First-principles data

HISS predicts that BiPbCsBr6 in P312, No. 149 has a computed band gap of 4.22 eV.
hybrid DFT (HSE06) predicts that CdTlFBr2 in P21/m, No. 11 has a computed band gap of 4.22 eV.